WSe$_{2}$ (2H, freestanding monolayer, 2% biaxial tension) with Ti in place of one W atom; HSE06 (remark: a charge is only barely stable); most stable charge state for E$_{F}$ at midgap -1 e; q$_{max}$ (stable charge states) 0.00 e; q$_{min}$ (stable charge states) -2 e
F on Sb's site in free-standing monolayer antimonene (buckled honeycomb); r2SCAN+rVV10; most stable charge state for E$_{F}$ at midgap 0.00 e
adjacent substitutional niobium (on the molybdenum site) and oxygen (on the selenium site) in free-standing monolayer 2H-MoSe$_{2}$; r2SCAN+rVV10; most stable charge state for E$_{F}$ at midgap -1 e
adjacent substitutional niobium (on the tungsten site) and carbon (on the sulfur site) in free-standing monolayer 2H-WS$_{2}$; r2SCAN+rVV10; most stable charge state for E$_{F}$ at midgap -1 e